DFT results

With PET-OMAD-S (machine-learned potential), we obtain for Ga2Pt3Zn3 (Pmm2, orthorhombic) a formation energy per atom of -0.38 eV/atom.

With MS2, we obtain for SrAl2HfO6 (P4/mmm) (remark: doubtful: it includes the strain energy of another functional's geometry) a formation energy per atom of -2.97 eV/atom.

With PET-MAD-S 1.6 (machine-learned potential), we obtain for Ga2S4Zn (Ama2, orthorhombic) a formation energy per atom of -0.91 eV/atom.

Calculations on CdGe2SnTe5 (P3m1, trigonal) with DFT (PBE) (remark: doubtful: it includes the strain energy of another functional's geometry) yield a formation energy per atom of -0.12 eV/atom.

Calculations on Ge3Hf3N8 (P-6) with DFT-LDA (remark: doubtful: it includes the strain energy of another functional's geometry) yield a formation energy per atom of -1.13 eV/atom.

Calculations on Al4AsPSb2 (R3m, rhombohedral) with PBE+D3(BJ) (remark: doubtful: it includes the strain energy of another functional's geometry) yield a formation energy per atom of -0.25 eV/atom.

Calculations on CGeSi2 (Pmn21, orthorhombic) with PET-OMAD-S (machine-learned potential) yield a formation energy per atom of 0.12 eV/atom.

With r2SCAN meta-GGA, we obtain for PtAg3CuAl3 (P4mm) (remark: doubtful: it includes the strain energy of another functional's geometry) a formation energy per atom of -0.17 eV/atom.